{"compound": "InPb (010) surface", "space_group": "C2/m", "system": "t_film = 13.7 Å", "method": "WC", "computed band gap [eV]": 0.00, "measured": "bulk InPb (phase not stated): band gap = 0 eV (a metal, no gap)"}